RPBE//rev-vdW-DF2 run on reaction MoH2Cp2* → MoHCp2* + H* on Si-terminated tetragonal MoSi2(112) precovered with 7.3 H per nm², A = 1.65 nm² (remark: the surface itself rearranges; the clean surface was searched harder than the layer; the clean surface's value is doubtful) finished: coverage-induced shift of the transition-state energy from its clean-surface value, both relative to the gas phase = 0.29 eV
rev-vdW-DF2 run on the reaction SiCl4* → SiCl3* + Cl* on Ni-terminated δ-Ni2Si(100) (axes b < a < c) precovered with 5.7 Cl per nm², 1.05 nm² cell (remark: this method missed its lab check on clean surfaces' barriers; DFT didn't follow the whole path; the clean surface's value is doubtful) finished: coverage-induced shift of the transition-state energy from its clean-surface value, both relative to the gas phase = 0.58 eV
optB88-vdW//rev-vdW-DF2 run on the reaction SiH4* → SiH3* + H* on Co/Si-terminated CoSi(100) precovered with 1.9 (EtCp) per nm², 1.56 nm² cell (remark: the same calculation in rev-vdW-DF2 missed its lab check on clean surfaces' barriers; the saddle has no imaginary mode on a rigid slab; the saddle is mainly another motion than the bond's breaking; the clean surface's value is doubtful; the clean surface's cell may differ in width) finished: coverage-induced shift of the transition-state energy from its clean-surface value, both relative to the gas phase = -0.17 eV
rev-vdW-DF2 run on reaction H2O* → OH* + H* on Si-terminated IrSi(011) (axes b < a < c) precovered with 5.1 OH per nm², A = 1.57 nm² (remark: this method missed its lab check on clean surfaces' barriers; it binds differently on the clean surface) finished: coverage-induced shift of the transition-state energy from its clean-surface value, both relative to the gas phase = 0.83 eV
RPBE//rev-vdW-DF2 run on reaction SiH3CH3* → SiH2CH3* + H* on Si-terminated MnP-type RhSi(011) (axes b < a < c) precovered with 4.4 PF3 per nm², A = 1.58 nm² (remark: it binds differently on the clean surface) finished: coverage-induced shift of the transition-state energy from its clean-surface value, both relative to the gas phase = 0.72 eV
r2SCAN+rVV10//rev-vdW-DF2 run on the reaction AlH3(N(CH3)3)* → AlH3* + N(CH3)3* on Rh(111) precovered with 9.9 F per nm², 1.01 nm² cell (remark: the same calculation in rev-vdW-DF2 missed its lab check on clean surfaces' barriers; the energy of spin polarization is rev-vdW-DF2's; the clean surface was searched harder than the layer; the slab's lower magnetic state isn't used) finished: coverage-induced shift of the transition-state energy from its clean-surface value, both relative to the gas phase = 1.30 eV
optB88-vdW//rev-vdW-DF2 run on reaction Ru(Me-amd)2(CO)2* → Ru(Me-amd)(CO)2* + Me-amd* on Ru(10-15) precovered with 5.9 O per nm², 1.69 nm² cell, Me-amd: N,N'-dimethylacetamidinate (remark: the same calculation in rev-vdW-DF2 missed its lab check on clean surfaces' barriers; the layer rearranges into a higher form than its reference, and a lower one may exist; the search may have missed a lower arrangement of the layer; it binds differently on the clean surface) finished: coverage-induced shift of the transition-state energy from its clean-surface value, both relative to the gas phase = 1.56 eV
rev-vdW-DF2 run on the reaction TiF4* → TiF3* + F* on Al-terminated Al3Ti(110) precovered with 17.1 H per nm², 1.4 nm² cell (remark: this method missed its lab check on clean surfaces' barriers; the layer rearranges into a higher form than its reference, and a lower one may exist; the search may have missed a lower arrangement of the layer; it binds differently on the clean surface) finished: coverage-induced shift of the transition-state energy from its clean-surface value, both relative to the gas phase = 0.73 eV
rev-vdW-DF2 run on reaction Ti(N(CH3)2)3(Cp)* → Ti(N(CH3)2)2(Cp)* + N(CH3)2* on Si-terminated C54-TiSi2(111) precovered with 3.3 N(CH3)2 per nm², A = 1.82 nm² (remark: this method missed its lab check on clean surfaces' barriers; it binds differently on the clean surface) finished: coverage-induced shift of the transition-state energy from its clean-surface value, both relative to the gas phase = 1.71 eV
rev-vdW-DF2 run on the reaction Al(CH3CH(CH2)CH3)3* → Al(CH3CH(CH2)CH3)2* + CH3CH(CH2)CH3* on Al/Sc-terminated Al3Sc(111) precovered with 2.0 (MeCp) per nm², 2.03 nm² cell (remark: this method missed its lab check on clean surfaces' barriers; the surface itself rearranges; it binds differently on the clean surface) finished: coverage-induced shift of the transition-state energy from its clean-surface value, both relative to the gas phase = 0.37 eV
r2SCAN+rVV10//rev-vdW-DF2 run on the reaction Mo(C6H6)(CO)3* + O* → Mo(C6H6)(CO)2* + CO2* on Mo(110) precovered with 9.1 O per nm², 1.75 nm² cell (remark: the same calculation in rev-vdW-DF2 missed its lab check on clean surfaces' barriers; the barrier may be far too high, as the path may not begin at the reactant's lowest pose; the clean surface's cell may differ in width; the clean surface's value is doubtful) finished: coverage-induced shift of the transition-state energy from its clean-surface value, both relative to the gas phase = 3.67 eV
RPBE//rev-vdW-DF2 run on the reaction Ru(C6H6)(chd)* → Ru(cyclo[CCHCHCHCHCH])(chd)* + H* on Al-terminated RuAl(100) precovered with 1.9 CH3CH(CH2)CH3 per nm², 1.61 nm² cell, chd: 1,3-cyclohexadiene (remark: the barrier may be too low, as DFT didn't follow the whole path; it binds differently on the clean surface) finished: coverage-induced shift of the transition-state energy from its clean-surface value, both relative to the gas phase = 0.12 eV
rev-vdW-DF2 run on surface AlH(CH3)2 splitting into AlH(CH3) and CH3, all adsorbed, on Al/Rh-terminated RhAl(110) precovered with 11.9 F per nm², A = 1.01 nm² (remark: this method missed its lab check on clean surfaces' barriers; the layer has a lower arrangement that the search missed; the surface itself rearranges; may include a further rebuilding of the surface; it binds differently on the clean surface; the clean surface's value is doubtful) finished: coverage-induced shift of the transition-state energy from its clean-surface value, both relative to the gas phase = -0.69 eV
rev-vdW-DF2 run on decomposition of AlCl3* to AlCl2* + Cl* over aluminum-terminated Al3Ta(110) with preadsorbed iodine (5.7 atoms/nm²), A = 1.4 nm² (remark: this method missed its lab check on clean surfaces' barriers; it binds differently on the clean surface) finished: coverage-induced shift of the transition-state energy from its clean-surface value, both relative to the gas phase = 1.24 eV
RPBE//rev-vdW-DF2 run on reaction Ir(hfac)(CO)2* → Ir(CO)2* + hfac* on Ir(111) precovered with 5.6 CO per nm², 1.61 nm² cell, hfac: hexafluoroacetylacetonate (remark: DFT didn't follow the whole path; the clean surface's value is doubtful) finished: coverage-induced shift of the transition-state energy from its clean-surface value, both relative to the gas phase = 2.30 eV
r2SCAN+rVV10//rev-vdW-DF2 run on reaction Cu(dmap)2* → Cu(CH3N(CH3)CH2C(CH3)O)(dmap)* + H* on Al-terminated θ-CuAl2(001) precovered with 15.9 Al per nm², 1.83 nm² cell, dmap: 1-dimethylamino-2-propoxide (remark: the same calculation in rev-vdW-DF2 missed its lab check on clean surfaces' barriers; the clean surface was searched harder than the layer; it binds differently on the clean surface) finished: coverage-induced shift of the transition-state energy from its clean-surface value, both relative to the gas phase = 0.45 eV
r2SCAN+rVV10//rev-vdW-DF2 run on the reaction SiH3CH3* → SiH2CH3* + H* on Ni/Si-terminated NiSi(111) precovered with 1.9 (Cp) per nm², 1.54 nm² cell (remark: the same calculation in rev-vdW-DF2 missed its lab check on clean surfaces' barriers; the clean surface's cell may differ in width) finished: coverage-induced shift of the transition-state energy from its clean-surface value, both relative to the gas phase = 0.06 eV
RPBE//rev-vdW-DF2 run on reaction HI* → H* + I* on Si-terminated NbSi2(10-12) precovered with 7.8 F per nm², A = 1.53 nm² (remark: the layer has a lower arrangement that the search missed; the barrier may be too high, as the path starts above the reactants' lowest state; the surface itself rearranges; counts from the reactant's rearranged layer; the top may be too high, as its layer is in a higher form than the reactant's) finished: coverage-induced shift of the transition-state energy from its clean-surface value, both relative to the gas phase = 0.69 eV
r2SCAN+rVV10//rev-vdW-DF2 run on decomposition of SiH3N(CH3)2* to SiH2N(CH3)2* + H* over silicon-terminated TaSi2(10-12) with preadsorbed chlorine (7.9 atoms/nm²), A = 1.53 nm² (remark: the same calculation in rev-vdW-DF2 missed its lab check on clean surfaces' barriers; the layer has a lower arrangement that the search missed; the surface itself rearranges; the layer rearranges into a higher form than its reference, and a lower one may exist; may include a further rebuilding of the surface) finished: coverage-induced shift of the transition-state energy from its clean-surface value, both relative to the gas phase = 1.19 eV
rev-vdW-DF2 run on reaction Pt(CH3)3(Cp)* → Pt(CH3)3* + (Cp)* on Si-terminated PtSi(011) (axes b < a < c) precovered with 17.7 Pt per nm², A = 1.58 nm² (remark: this method missed its lab check on clean surfaces' barriers; the barrier may be far too high, as the path may not begin at the reactant's lowest pose; the surface itself rearranges; the clean surface's value is doubtful; it binds differently on the clean surface) finished: coverage-induced shift of the transition-state energy from its clean-surface value, both relative to the gas phase = -1.40 eV
r2SCAN+rVV10//rev-vdW-DF2 run on SiH3N(CH3)2* → SiH2N(CH3)2* + H* on W-precovered, Si-terminated tetragonal WSi2(112) (18.5 W/nm²), A = 1.24 nm² (remark: the same calculation in rev-vdW-DF2 missed its lab check on clean surfaces' barriers; the saddle has no imaginary mode on a rigid slab; the layer is metastable; it binds differently on the clean surface) finished: coverage-induced shift of the transition-state energy from its clean-surface value, both relative to the gas phase = -3.24 eV